Computed values

Ag₂Cu₇ in Immm; r2SCAN meta-GGA; lattice constant a: 2.717 Å; lattice constant b: 3.306 Å; lattice constant c: 25.70 Å; density: 9.505 g/cm³; mean distance to the nearest neighbour: 2.531 Å; shortest distance between two atoms: 2.483 Å
MgTaRuCo in F-43m, Rh substituting for Co, 1 in 8; DFT-LDA (remark: doubtful: it includes the strain energy of another functional's geometry); substitution energy: -0.88 eV
Zr₃S₂Se₄, Sb_Se defect (site 1 of 2) in a sheet, 1 in every 12 substituted; DFT (PBEsol) (remark: doubtful); work function: 5.46 eV
In₂GaTeSe₂ in Cm, two-dimensional structure, 1L; r2SCAN+D3(BJ)+SOC (remark: doubtful: it includes the strain energy of another functional's geometry); energy of formation: -0.51 eV per atom
Sn₄GeTe₅ in I4, (100) slab, slab thickness = 14.7 Å; r2SCAN+SOC (remark: doubtful: it includes the strain energy of another functional's geometry); surface energy: 0.23 J/m²
Y3Sb2Te in P-3m1, (10-10) surface, 11.2 Å film; HSE06 hybrid DFT; calculated band gap: 0.00 eV
BaGa₅ in P6/mmm, (101̄0) slab, slab thickness = 7.9 Å; r2SCAN meta-GGA; mean distance to the nearest neighbour: 2.759 Å; distance between the film's outermost nuclei: 6.363 Å; shortest distance between two atoms: 2.513 Å
Zn2Ga in I4/mmm, In substituting for Ga, 1 in 9; SevenNet-l3i5 (machine-learned potential); substitution energy: 0.23 eV
NbPt in P4/mmm, V_Pt⁰ defect, supercell size: 32 atoms; BEEF-vdW; density of states within about 0.4 eV of the Fermi level: 0.714 states/eV per atom
Hg3Se2Te in Cc, (010) surface, 6.7 Å film; DFT (PBEsol); surface energy: 0.20 J/m²
K₂CdSiTe₄, (100) slab, ≈13-Å-thick layer with the outermost Te substituted by Se, indices in the ordered crystal's lattice basis; HSE06 hybrid DFT; calculated band gap: 2.37 eV
Ni3Au2Zn3 in P-4m2; SCAN; density of states within about 0.4 eV of the Fermi level: 0.566 states/eV per atom
TaNb₂Mo₃ in Cmmm, Mn_Mo defect (next to 4 Mo and 4 Nb), 1 in every 12 substituted; SevenNet-l3i5 (machine-learned potential); substitution energy: 0.71 eV
KNaNbOF₅ in P4/nmm; HSE06 hybrid DFT; calculated band gap: 6.47 eV
PtCuAl₂ in Fm3̄m; DFT-LDA; density of states within about 0.4 eV of the Fermi level: 0.212 states/eV per atom
niobium(IV) selenide in P6₃/mmc, Bi_Se defect (site 2 of 2), 1 in every 32 substituted; r2SCAN+D3(BJ)-ATM+SOC (remark: doubtful: the cells may differ in a second way, such as a distortion that only some of them made, so their differences needn't come from the stated change); substitution energy: 1.97 eV
MgV₂O₂F₈, two-dimensional structure; LDA+U; ionization potential: 9.92 eV
HfZr₅In₆ in Immm, Sc_Zr defect (site 3 of 3), 1 in every 15 substituted; HISS; density of states within about 0.4 eV of the Fermi level: 0.487 states/eV per atom
MgSc₃Ru₂ in P4/mmm, Ag_Mg defect, 25% Ag substitution; DFT (PBEsol); density of states within about 0.4 eV of the Fermi level: 0.550 states/eV per atom
Au₁₀Zn₂Bi in P1̄, Al_Zn defect (site 1 of 2), 1 in every 4 substituted; mBEEF; density of states within about 0.4 eV of the Fermi level: 0.315 states/eV per atom
TiNbAl₂ in P4/mmm; DFT (PBEsol); density of states within about 0.4 eV of the Fermi level: 0.622 states/eV per atom
InAlS3 in C2/m, neutral Al interstitial, 30-atom cell, from the pure elements; r2SCAN+D3(BJ)-ATM; defect formation energy: -1.16 eV
Ti3Zn2O in P4132, (001) surface, 10.1 Å film; PET-MAD-S 1.6 (machine-learned potential); surface energy: 2.20 J/m²
Au₄InPbSb₂ in Fmmm; HSE06 hybrid DFT; density of states within about 0.4 eV of the Fermi level: 0.375 states/eV per atom